amorphous Ge32Te53S15; r²SCAN+rVV10 (remark: a learned potential made the glass); mass density 4.923 g/cm³; E 21.6 GPa; average CN 2.68; average bond length d_avg 2.573 Å; formation energy per atom -0.0153 eV atom⁻¹